GW (G₀W₀@r2SCAN) gives CHPNF₅ [Pnma] a calculated band gap of 12.9 eV.